Simulation summary

TiSi2 grown by thermal ALD on Si-terminated C49 TiSi2(021) (lattice axes ordered a < c < b) with the pulse sequence Ti(CH3CH(CH3)O)4 → Si3H8, doses: 10 Pa for 2 s then 100 Pa for 10 s, with 5 s purges by a mean-field microkinetic model on r2SCAN+rVV10//rev-vdW-DF2 (worse than guessing on published processes) (remark: this model missed its lab check; growth from the precursor alone may be false; the model has no sink for the precursor's carbon, so any that stays limits growth; no growth of TiSi2, with solid SiC favoured; that may be false, as this functional puts deposition too far uphill; the precursor alone deposits more if its residues can form a compound) => net Si loading per cycle at T = 400 °C 0.00 atoms/nm², net Ti loading per cycle at T = 400 °C 0.00 atoms/nm²